PBEsol predicts that orthorhombic Li6TaBiO8 (Fmm2) has a formation energy from the elements of -2.1 eV atom⁻¹.
r2SCAN predicts that tetragonal ordered BeSn0.5Ge0.5P2 (I-4) has a formation energy from the elements of -0.3 eV atom⁻¹.
PBEsol predicts that rhombohedral Mo2Mn3Co (R-3m) has a formation energy from the elements of -0.1 eV atom⁻¹.
r2SCAN predicts that monoclinic V3Se3S (Cm) has a formation energy from the elements of -1.1 eV atom⁻¹.